- a 3-layer stack of WSe2 in AbA CaC AbA stacking, sites lettered from the bottom, anions in capitals: rev-vdW-DF2 (remark: not checked against measurements; sensitive to the choice of valence shells) interlayer binding energy (per interface) 22.38 meV/Å²